DFT results

Task: estimate the PET-OMAD-S (machine-learned potential) result for MgHg3S2Se2 (Cmm2, No. 35).
Answer: G_Hill 14.19 GPa, Young's modulus (Voigt–Reuss–Hill average) 39.07 GPa, ν_VRH 0.376, longitudinal acoustic velocity (polycrystalline average) 3.266 km/s, transverse wave speed c_T in a polycrystalline solid 1.455 km/s and Debye characteristic temperature from elastic data 164.4 K

Task: estimate the DFT (PBEsol) result for thorium silicate (I4_1/amd, No. 141).
Answer: G_Hill 59.87 GPa, Young's modulus (Voigt–Reuss–Hill average) 161.4 GPa, second-order elastic constant C11 318.5 GPa, second-order elastic constant C12 50.80 GPa, second-order elastic constant C13 123.6 GPa and second-order elastic constant C33 389.9 GPa

Task: estimate the PET-OMAD-S (machine-learned potential) result for ordered Mg0.75Zn0.25Se (P-43m, No. 215).
Answer: G_Hill 15.55 GPa, Young's modulus (Voigt–Reuss–Hill average) 42.22 GPa, second-order elastic constant C11 61.64 GPa, second-order elastic constant C12 43.23 GPa, second-order elastic constant C44 22.10 GPa and ν_VRH 0.357

Q: What does PET-MAD-S 1.6 (machine-learned potential) give for SnLa4P (P4/mmm, No. 123)?
A: The G_Hill is 9.13 GPa, the Young's modulus (Voigt–Reuss–Hill average) is 25.90 GPa, the second-order elastic constant C11 is 69.50 GPa, the second-order elastic constant C12 is 52.42 GPa, the second-order elastic constant C13 is 39.67 GPa and the second-order elastic constant C33 is 76.66 GPa.